Task: estimate the ωB97M-V/SMD//B3LYP-D4 result for H2PO4⁻-induced splitting of Si(OH)2F-OSi(OH)3 (SiO2 model cluster) at its Si–O bond under aqueous conditions (3 extra explicit H2O, [etchant] = 1 M, associative pathway) (remark: this method missed its lab check).
Answer: ΔE_elec of the reactant complex vs. separated reactants -93.9 kJ mol⁻¹, electronic energy of the first transition state (Si-O bond formation) relative to the separated reactants -63.6 kJ mol⁻¹, electronic energy ΔE of the addition intermediate referenced to the free reactants -75.3 kJ mol⁻¹, E_elec(TS2, Si–O breaking and H transfer) − E_elec(separated reactants) -39.3 kJ mol⁻¹ and relative electronic energy of the product complex (separated reactants set to zero) -68.4 kJ mol⁻¹

Task: estimate the r²SCAN result for substitutional Sb on the Si sublattice at the (211) twin boundary in C11b MoSi2 (0.85 nm² per solute atom) (remark: not checked against measurements).
Answer: Δ(2γ_int) per solute atom in the Rice-Wang model, solute at its most stable site on either fracture surface (negative = embrittling) -2.02 eV, change in ideal work of separation per area, solute in its most stable free-surface site on either side -0.38 J m-2 and free-surface segregation energy ΔE_seg^FS in MoSi2, relative to the solute on a substitutional bulk site, for the most stable site on either fracture surface (negative = segregation favored) -3.07 eV